MoW₆Al (R-3m, No. 166)
functional: PET-OMat-S (machine-learned potential)
E_f: 0.03 eV atom⁻¹

C₈H₁₈As₂O₄ (C2/m, No. 12), at 2 GPa
functional: r2SCAN+D3(BJ)
volume per atom: 9.1 Å^3/atom

RuInO4 (P21/c), +3% biaxial strain in the (001) plane
functional: mBEEF
spin polarization near the Fermi level: 48.98 %
largest single-site spin moment (m_max): 1.970 μ_B

ordered VRhGa₀.₅Al₀.₅ (P-6m2, No. 187)
functional: r2SCAN
density: 8.225 g cm⁻³
mean distance to the closest neighbouring atom: 2.457 Å
cell length a: 4.347 Å
lattice parameter c: 4.989 Å
average V-site bond length (14 nearest neighbors): 2.759 Å

MgZnGeSiAs4 (I-4), +2.4% uniaxial strain along [110]
functional: r2SCAN
strain energy: 3.633 meV per atom
uniaxial stress (tension positive): 2.068 GPa

ordered Rb₀.₇₅K₀.₂₅InPH (R3m, No. 160)
functional: PBEsol
electron effective mass: 0.13 m0

TaIr2 (Fd-3m), on the lattice of TaCo2
functional: PBEsol
DOS near EF (about ±0.2 eV): 0.779 states/eV per atom
isotropic shear modulus μ (Hill approximation): 334.0 GPa
aggregate Young's modulus Y (VRH): 890.1 GPa
C11: 1219 GPa
C12: 720.0 GPa
C44: 405.8 GPa

IrNiCu₃Al₅ (P4mm, No. 99)
functional: LDA
remark: doubtful: it includes the strain energy of another functional's geometry
E_f: -0.46 eV atom⁻¹